| Compound | Space group | Theory | Remark | Mixing energy relative to ScSb2S4Br and ScSb2Se4Br in the C2/m structure [meV atom⁻¹] |
|---|---|---|---|---|
| ScSb2SeS3Br | Cm | r²SCAN+D3(BJ)-ATM | doubtful: it includes the strain energy of another functional's geometry | -8.618 |